Computed values

monoclinic Cs2PuCl4F2 (space group C2/m) | r²SCAN+rVV10 | effective mass of electrons along the crystallographic b axis 18 m₀